Calculated properties

Within the study of a defect in HSE06 (with r²SCAN's lattice and size correction), a vanadium dopant on a lutetium site in rhombohedral Lu₆WO₁₂ (space group R3̄, #148) is found to have an E_C − E_D (HSE06) of 1.79 eV, a HSE06 defect acceptor level above the VBM of 3.59 eV and a deepest defect level from the nearest band edge (HSE06) of 1.79 eV. Pr2Co2I (space group P63/mmc) was studied in r2SCAN meta-GGA, where its incompressibility equals 55 GPa. The (110) surface of LiTl5O8 (space group F-43m) was studied in r2SCAN meta-GGA, where its E_ad (intact H₂, r2SCAN) equals -0.09 eV. Within r2SCAN meta-GGA, tetragonal NaYTe₄ (space group P4/nbm, #125) is found to have a density ρ of 5.50 g cm⁻³, a formation energy ΔE_cp relative to the most competing phases of 38 meV per atom and a cohesive energy of 3.40 eV/atom. Within r2SCAN meta-GGA, the hexagonal WCo₃(101̄2) surface (space group P6̄m2, #187) is found to have a surface energy of 2.23 J m⁻². Within r²SCAN+rVV10, an iron interstitial defect (Feᵢ) in tetragonal TlTb₅Te₄ (space group I4/m, #87) (remark: 4f moments left out) is found to have a binding energy for single-Fe insertion of -1.80 eV, an excess volume of the cell with one added Fe atom over the pristine cell of 10.9 Å^3 and a difference in total cell magnetic moment (with minus without one interstitial Fe atom) of 1.77 μ_B. La3Zn3Ga2 (space group Cmcm) was studied in r²SCAN+rVV10, where its V/N equals 23.3 Å³ per atom. Within r²SCAN, against HSE06's band edges, a nickel dopant on a copper site (Ni_Cu) in monoclinic Cu₁₀Hg₃Zn₂Sn₅S₂₀ (space group C2, #5) is found to have a donor level below the CBM of 0.19 eV, a trap depth of the deepest defect level, relative to the nearest band edge of 0.19 eV, a classical capture barrier height in the configuration coordinate diagram of 1.32 eV and an E_peak of the acceptor emission of 0.60 eV. orthorhombic SrAg₂SnSe₄ (space group I222, #23) was studied in r²SCAN+rVV10, where its density ρ equals 5.79 g cm⁻³, its formation energy ΔE_cp relative to the most competing phases equals 10 meV per atom and its cohesive energy equals 3.62 eV/atom. monoclinic bismuth tetratitanate (Bi₂Ti₄O₁₁) (space group C2/m, #12) was studied in r²SCAN+rVV10, where its magnetic moment equals 0.00 μB per atom. Within DD-RSH-CAM, hexagonal Ca₄Mg₃H₁₄ (space group P6̄2m, #189) is found to have a calculated energy by which the lowest direct gap exceeds the band gap with the DD-RSH-CAM functional of 0.03 eV. triclinic Pb₃(BO₃)₂ (space group P1̄, #2) was studied in r²SCAN+rVV10, where its density ρ equals 7.78 g cm⁻³, its formation energy ΔE_cp relative to the most competing phases equals 37 meV per atom and its cohesive energy equals 5.41 eV/atom. Within HSE06+D3, chalcopyrite LiInSe2 (space group I-42d) is found to have a V/N of 24.7 Å³ per atom. tetragonal BaSm₂PtO₅ (space group P4/mbm, #127) was studied in r2SCAN meta-GGA, where its elongation of the equilibrium crystal shape equals 1, its flatness of the equilibrium crystal habit equals 1.07, its mean surface energy of the equilibrium morphology equals 1.40 J m⁻² and its formation energy at a particle size of 5 nm equals -2.754 eV/atom. Within G₀W₀@r²SCAN, before the exciton, rutile tin dioxide (space group P4₂/mnm, #136) is found to have a calculated E_g (G0W0, no excitonic correction) of 3.31 eV. Within HSE06 hybrid DFT, monoclinic In₂SnSe₄ (space group Cc, #9) is found to have a calculated direct gap E_g^dir of 1.95 eV and a bandgap calculated with spin–orbit coupling (SOC) of 1.84 eV. the tetragonal Hg₂CdZnS₄(102) surface (space group I4̄2m, #121) was studied in HSE06, as a correction to r²SCAN+rVV10, where its E_vac − E_VBM (HSE06) equals 6.35 eV and its HSE06 electron affinity equals 4.89 eV. Measurements on Mg2SiO4 (forsterite, Pnma) find a formation enthalpy of -2176.9 kJ/mol (298 K). Within HSE06 hybrid DFT, rhombohedral magnesium orthosilicate (Mg₂SiO₄) (space group R3̄, #148) is found to have a formation enthalpy of -2.91 eV/atom. NiAs-type TiAs (space group P63/mmc) was studied in r²SCAN+rVV10, where its incompressibility equals 128 GPa. the cubic GaTi₃N₄(110) surface (space group Pm3̄m, #221) was studied in r²SCAN+rVV10, where its surface energy equals 1.31 J m⁻². the cubic Nb₆FeRh(111) surface (space group Pm3̄, #200) was studied in r²SCAN+rVV10, where its work function equals 3.75 eV. In experiments on Cu2CdGeTe4 (I-42m), the density is 6.05 g/cm³ (tetragonal). Within r²SCAN+rVV10, stannite Cu₂CdGeTe₄ is found to have a density ρ of 6.06 g cm⁻³, a formation energy ΔE_cp relative to the most competing phases of 13 meV per atom and a cohesive energy of 3.16 eV/atom. Within r²SCAN+rVV10, BaSiP2 (space group C2/c) is found to have a density ρ of 3.85 g cm⁻³, a formation energy ΔE_cp relative to the most competing phases of -17 meV per atom and a cohesive energy of 4.43 eV/atom. Within HSE06 hybrid DFT, hexagonal Ta₃GaC₂ (space group P6₃/mmc, #194) is found to have a calculated E_g of 0.00 eV.